{"formula": "the gas-phase ion-pair formation e⁻ + GaMeI2 → GaMeI⁺ + I⁻ + e⁻", "xc": "B2GP-PLYP-D3(BJ)//ωB97X-D3(BJ)", "remark": "not checked against measurements", "thermochemical threshold energy at 0 K [eV]": 6.85}
{"formula": "gas-phase DEA process e⁻ + Sn(NH₂) → Sn + NH₂⁻", "xc": "ωB97M-V//ωB97X-D3(BJ)", "remark": "not checked against measurements; an atom's spin-orbit lowering may be too small", "thermochemical threshold energy at 0 K [eV]": 2.35}
{"formula": "dissociation of an isolated AlH₃(OH₂) molecule into AlH₂(OH₂) and H⁻ upon capture of a free electron", "xc": "ωB97M-V//ωB97X-D3(BJ)", "remark": "not checked against measurements", "thermochemical threshold energy at 0 K [eV]": 3.04}
{"formula": "dissociative electron attachment to gas-phase SbO producing Sb⁻ and O", "xc": "B2GP-PLYP-D3(BJ)//ωB97X-D3(BJ)", "remark": "not checked against measurements", "thermochemical threshold energy at 0 K [eV]": 3.29}
{"formula": "gas-phase dissociative electron attachment e⁻ + Mo(NtBu)Me2 → MoMe2 + NtBu⁻", "xc": "ωB97M-V//ωB97X-D3(BJ)", "remark": "not checked against measurements", "thermochemical threshold energy at 0 K [eV]": 4.14}
{"formula": "the gas-phase ion-pair formation e⁻ + SiFClI → SiFI⁺ + Cl⁻ + e⁻", "xc": "PBE0-D3(BJ)//ωB97X-D3(BJ)", "remark": "not checked against measurements", "thermochemical threshold energy at 0 K [eV]": 8.80}
{"formula": "gas-phase reaction e + GeOI₂ → GeOI⁺ + I + 2e with rearrangement of the fragment ion", "xc": "CCSD(T)//ωB97X-D3(BJ)", "remark": "not checked against measurements", "thermochemical threshold energy at 0 K [eV]": 10.20}
{"formula": "gas-phase dissociative electron attachment e⁻ + Si(NMe2)(OMe)3 → Si(OMe)3⁻ + NMe2", "xc": "r2SCAN-D4//ωB97X-D3(BJ)", "remark": "not checked against measurements", "thermochemical threshold energy at 0 K [eV]": 2.77}
{"formula": "the gas-phase dissociative ionization e⁻ + Zn(SH)2 → Zn(SH)⁺ + SH + 2 e⁻", "xc": "B2GP-PLYP-D3(BJ)//ωB97X-D3(BJ)", "remark": "not checked against measurements", "thermochemical threshold energy at 0 K [eV]": 11.64}
{"formula": "gas-phase ion-pair formation e⁻ + α-terpinene → C10H15⁺ (SMILES C[C](C)C1=CC=C(C)CC1) + H⁻ + e⁻", "case": "parent molecule: 1-isopropyl-4-methyl-1,3-cyclohexadiene", "xc": "CCSD(T)//ωB97X-D3(BJ)", "remark": "not checked against measurements", "thermochemical threshold energy at 0 K [eV]": 8.83}
{"formula": "the gas-phase ion-pair formation e⁻ + TiCl3(NSi2H6) → TiCl3⁻ + NSi2H6⁺ (rearranged) + e⁻", "xc": "PBE0-D3(BJ)//ωB97X-D3(BJ)", "remark": "not checked against measurements", "thermochemical threshold energy at 0 K [eV]": 7.49}
{"formula": "dissociation of an isolated IrBr₂ molecule into IrBr and Br⁻ upon capture of a free electron", "xc": "B2GP-PLYP-D3(BJ)//ωB97X-D3(BJ)", "remark": "not checked against measurements", "thermochemical threshold energy at 0 K [eV]": 0.15}
{"formula": "electron-induced loss of a singly charged oxygen cation from gas-phase As(O)H₂ leaving neutral AsH₂ and 2 free electrons", "xc": "r2SCAN-D4//ωB97X-D3(BJ)", "remark": "not checked against measurements", "thermochemical threshold energy at 0 K [eV]": 17.17}
{"formula": "gas-phase dissociative ionization e⁻ + BMe(OH)2 → BMe(OH) + OH⁺ + 2 e⁻", "xc": "ωB97M-V//ωB97X-D3(BJ)", "remark": "not checked against measurements", "thermochemical threshold energy at 0 K [eV]": 19.33}
{"formula": "gas-phase dissociative electron attachment e⁻ + InMe2(acac) → InMe(acac) + CH3⁻", "case": "acac: acetylacetonato", "xc": "r2SCAN-D4//ωB97X-D3(BJ)", "remark": "not checked against measurements", "thermochemical threshold energy at 0 K [eV]": 2.65}
{"formula": "gas-phase ion-pair formation e⁻ + InMe3(SMe2) → InMe2(SMe2)⁺ + CH3⁻ + e⁻", "xc": "PBE0-D3(BJ)//ωB97X-D3(BJ)", "remark": "not checked against measurements", "thermochemical threshold energy at 0 K [eV]": 7.76}
{"formula": "gas-phase dissociative ionization e⁻ + IrMeCl → IrCl + CH3⁺ + 2 e⁻", "xc": "r2SCAN-D4//ωB97X-D3(BJ)", "remark": "not checked against measurements; a ground state's spin is unsure", "thermochemical threshold energy at 0 K [eV]": 12.78}
{"formula": "loss of neutral N₂ on electron ionization of gas-phase Cu(N₂) to leave Cu⁺ and 2 free electrons", "xc": "PBE0-D3(BJ)//ωB97X-D3(BJ)", "remark": "not checked against measurements", "thermochemical threshold energy at 0 K [eV]": 8.01}
{"formula": "dissociative attachment of a free electron to MoSF₃ (gas phase, products MoF₃⁻ and S)", "xc": "B2GP-PLYP-D3(BJ)//ωB97X-D3(BJ)", "remark": "not checked against measurements; a ground state's spin is unsure", "thermochemical threshold energy at 0 K [eV]": 2.81}
{"formula": "gas-phase dissociative ionization e⁻ + MgH(NEtMe) → Mg(NEtMe) + H⁺ + 2 e⁻", "xc": "B2GP-PLYP-D3(BJ)//ωB97X-D3(BJ)", "remark": "not checked against measurements", "thermochemical threshold energy at 0 K [eV]": 16.46}
{"formula": "dissociative attachment of a free electron to IrF₂Cl₂ (gas phase, products IrFCl₂⁻ and F)", "xc": "r2SCAN-D4//ωB97X-D3(BJ)", "remark": "not checked against measurements", "thermochemical threshold energy at 0 K [eV]": 0.81}
{"formula": "gas-phase dissociative attachment (e + PO(OH)₂ → OH + PO(OH)⁻)", "xc": "PBE0-D3(BJ)//ωB97X-D3(BJ)", "remark": "not checked against measurements", "thermochemical threshold energy at 0 K [eV]": 2.06}
{"formula": "the gas-phase dissociative ionization e⁻ + Rh(CO) → Rh + CO⁺ + 2 e⁻", "xc": "r2SCAN-D4//ωB97X-D3(BJ)", "remark": "not checked against measurements; a ground state's spin is unsure; an atom's spin-orbit lowering may be too small", "thermochemical threshold energy at 0 K [eV]": 16.25}
{"formula": "electron-induced loss of a singly charged chlorine cation from gas-phase AlH₂Cl leaving neutral AlH₂ and 2 free electrons", "xc": "r2SCAN-D4//ωB97X-D3(BJ)", "remark": "not checked against measurements", "thermochemical threshold energy at 0 K [eV]": 18.08}